DFT results

According to DFT (PBEsol), Ni5Pr [#191] (+2.4% biaxial strain in the (0001) plane) has a direction-averaged in-plane stress σ_ip (positive for tension) of 4.689 GPa. According to HSE12, Co2FeNPt [#123] has a computed bandgap energy of 0.00 eV.